Calculated properties

Task: estimate the PET-MAD-S 1.6 (machine-learned potential) result for a neutral Te-on-S antisite in SrLaAgS2Te in Cmcm (36-atom cell, from the pure elements).
Answer: energy of formation 0.8 eV

Q: What does HSE06 give for a neutral Hg-on-Cd antisite in Mg2Cd2HgTe5 in C2 (30-atom cell, from the pure elements)?
A: The energy of formation is 0.7 eV.

Task: estimate the r2SCAN result for a neutral vacant Zr site (VZr) in ordered ZrW0.5Mo1.5 in R-3m (24-atom simulation cell, with respect to the elemental phases).
Answer: energy of formation 6.0 eV

Task: estimate the r2SCAN result for a neutral vacant Cu site (VCu) in RbCuC2 in P4_2/mmc (32-atom simulation cell, with respect to the elemental phases).
Answer: energy of formation 3.6 eV

Task: estimate the PBEsol result for neutral Mg on the Pd site (MgPd) (next to 8 Mg and 6 Pd) in Mg3HfPd4 in P4/mmm (32-atom simulation cell, with respect to the elemental phases).
Answer: energy of formation 1.3 eV

Q: What does PET-OMAD-S (machine-learned potential) give for a neutral vacant S site (VS) (2-fold site) in AuSbS2 in P-1 (32-atom simulation cell, with respect to the elemental phases)?
A: The energy of formation is 1.3 eV.

Q: What does r2SCAN give for neutral Li in an interstitial position (Li_i) in CsSrF3 in R-3c (30-atom simulation cell, with respect to the elemental phases)?
A: The energy of formation is 1.7 eV.

Task: estimate the r2SCAN+rVV10 result for a neutral V-on-Fe antisite in VFe2Pt9 in P4/mmm (48-atom cell, from the pure elements) (remark: doubtful: it includes the strain energy of another functional's geometry).
Answer: energy of formation -0.9 eV

Q: What does r2SCAN give for neutral P on the Cu site (PCu) (next to 12 Cu) in Cu7P in Fm-3m (32-atom simulation cell, P-rich chemical potentials)?
A: The energy of formation is -0.3 eV.

Q: What does HSE06 give for a neutral vacant Cu site (VCu) in infinite-layer BaCuO2 (32-atom simulation cell, with respect to the elemental phases) (remark: doubtful: it includes the strain energy of another functional's geometry)?
A: The energy of formation is 1.0 eV.

Q: What does rVV10 give for a neutral vacant Te site (VTe) (site 1 of 3) in ordered HfSe1.4Te0.6 in Cm (30-atom simulation cell, with respect to the elemental phases)?
A: The energy of formation is 2.8 eV.

Q: What does r2SCAN give for a neutral Hf-on-Ta antisite in HfTa2Nb2C5 in C2/m (30-atom cell, from the pure elements)?
A: The energy of formation is -0.9 eV.

Task: estimate the HSE06 result for a neutral vacant Mg site (VMg) (next to 6 Mg and 8 Rh) in Mg2Rh3Si in Cmmm (36-atom simulation cell, with respect to the elemental phases) (remark: doubtful: it includes the strain energy of another functional's geometry).
Answer: energy of formation 3.6 eV

Task: estimate the r2SCAN result for neutral Mg on the Rh site (MgRh) in Mg4RhPd2Au in R-3m (32-atom simulation cell, with respect to the elemental phases) (remark: doubtful).
Answer: energy of formation 1.1 eV

Q: What does HSE06 give for a neutral vacant Se site (VSe) (site 2 of 3) in BaSe3 in Pc (32-atom simulation cell, Se-rich chemical potentials) (remark: doubtful: it includes the strain energy of another functional's geometry)?
A: The energy of formation is 0.4 eV.

Task: estimate the PBEsol result for a neutral vacant Ti site (VTi) in TiMoN in P4/nmm (24-atom simulation cell, with respect to the elemental phases).
Answer: energy of formation 4.4 eV